Computed values

CH3CH(CH3)OH adsorbate on Ir(111) precovered with acetylacetonate (acac) at an areal density of 3.1 nm⁻², 1.61 nm² cell, acac: acetylacetonate / rev-vdW-DF2 (remark: the layer has a lower arrangement that the search missed; the search may have missed a lower arrangement of the layer) / total net Bader charge summed over the adsorbate atoms 0.09 e / ΔWF on adsorption 0.05 eV / highest harmonic vibrational frequency of the adsorbate 3497 cm^-1
Mo(PhEt)2 adsorbed on Mo(111), PhEt: ethylbenzene / rev-vdW-DF2 (remark: an adsorbate's ring lies on the surface, and has nearly left its metal; some starts fell apart, so it may be short-lived) / total net Bader charge summed over the adsorbate atoms -1.20 e / work function shift on adsorption at 1 adsorbate per 1.55 nm² -0.78 eV
AlH(CH3)2 on the Al-terminated (110) surface of γ-TiAl bearing 17.5 F atoms per nm², periodic surface cell of 1.37 square nanometres / rev-vdW-DF2 (remark: the surface itself rearranges; an adsorbed state may be short-lived; it may split as it lands; the layer has a lower arrangement that the search missed; the search may have missed a lower arrangement of the layer; may include a further rebuilding of the surface) / total net Bader charge summed over the adsorbate atoms 0.13 e / ΔWF on adsorption -0.54 eV / highest harmonic vibrational frequency of the adsorbate 3015 cm^-1
Rh(MeCp) adsorbed on Rh(211) precovered with 5.6 O per nm², 1.07 nm² cell / rev-vdW-DF2 (remark: the search may have missed a lower arrangement of the layer) / total net Bader charge summed over the adsorbate atoms 0.44 e / ΔWF on adsorption -1.17 eV / highest harmonic vibrational frequency of the adsorbate 3159 cm^-1
CH3CHCH3 adsorbed on Al/Cu-terminated θ-CuAl2(101) / rev-vdW-DF2 / total net Bader charge summed over the adsorbate atoms -0.66 e / work function shift on adsorption at 1 adsorbate per 1.41 nm² -0.14 eV / highest harmonic vibrational frequency of the adsorbate 2979 cm^-1
CH3CHCH3 on the mixed silicon/titanium-terminated Ti5Si3 (0001) surface / rev-vdW-DF2 (remark: the program warned about an electronic state) / total net Bader charge summed over the adsorbate atoms -0.63 e / work function shift on adsorption at 1 adsorbate per 1.44 nm² -0.54 eV / highest harmonic vibrational frequency of the adsorbate 3019 cm^-1
SiH3SiH2 on Mo3Si(110) with Si termination and an I precoverage of 5.9 per nm², periodic surface cell of 1.35 square nanometres / rev-vdW-DF2 / total net Bader charge summed over the adsorbate atoms -0.19 e / ΔWF on adsorption 0.07 eV / highest harmonic vibrational frequency of the adsorbate 2188 cm^-1
MeOH adsorbed on bare zinc-blende ZnS(110), molecular adsorption, coverage 0.82 nm⁻² / r²SCAN+rVV10 / q_ads (Bader, net) 0.02 e / change in vacuum level on adsorption -0.53 eV